First-principles data

Crystal  Case  Method  Remark  Formation energy at the electrode's Fermi level (against O2 molecules) [eV]  Scavenging energy to move this site's O into the electrode (negative if favourable) (on an inner site of the electrode's N, which is pushed towards the interface or into it) [eV]  Scavenging energy to move this site's O into the electrode (negative if favourable) (in a vacancy of N that the electrode already has) [eV]  Energy to move this site's O to the nearer interface (negative if favourable) [eV]
an O vacancy in a stack of monoclinic HfO2(010) between TiN(001) electrodes  7.2 Å from the electrode's outer plane at interface 2, in the monoclinic HfO2, at a site bonded to 3 Hf, 9.4×10¹³ per cm²  DFT-HSE06  one site in one model; not checked against measurements  6.60  6.97  2.59  0.81